Calculated properties

r2SCAN meta-GGA predicts that LiNa2Nb2O6Ta(0001) surface (space group P-6m2, hexagonal) (remark: may be polar) has a surface energy σ of 1.09 J m-2.
r2SCAN meta-GGA predicts that N6Sc2Zr3(021) surface (space group C2/m, monoclinic) has a surface energy σ of 1.46 J m-2.
r2SCAN+rVV10 gives Be2ClF7(100) surface (space group Cc, monoclinic) a surface energy σ of 0.28 J m-2.
r2SCAN meta-GGA gives As4CaCuLuZn3(01-12) surface (space group P3m1, trigonal) (remark: may be polar) a surface energy σ of 0.54 J m-2.
r2SCAN+rVV10 gives As2Mg2Sr(10-11) surface (space group P-3m1, trigonal) a surface energy σ of 0.67 J m-2.
r2SCAN meta-GGA predicts that ordered Zr0.75Ti0.25O2(1-11) surface (space group P1, triclinic) has a surface energy σ of 1.26 J m-2.
r2SCAN meta-GGA predicts that Ca2Hf3O8(100) surface (space group C2/m, monoclinic) has a surface energy σ of 0.83 J m-2.
r2SCAN meta-GGA predicts that AlAs4CdGaSi(110) surface (space group Pc, monoclinic) has a surface energy σ of 0.58 J m-2.
r2SCAN+U gives the (001) surface of MgVO2 (space group P4mm) a surface energy σ of 1.34 J m-2.
r2SCAN+rVV10 gives CdCsDyTe3(041) surface (space group Cmcm, orthorhombic) a surface energy σ of 0.40 J m-2.
r2SCAN meta-GGA gives As4Mg(100) surface (space group P21/c, monoclinic) a surface energy σ of 0.52 J m-2.
r2SCAN meta-GGA predicts that B2ReRu(11-23) surface (space group P-6m2, hexagonal) has a surface energy σ of 3.11 J m-2.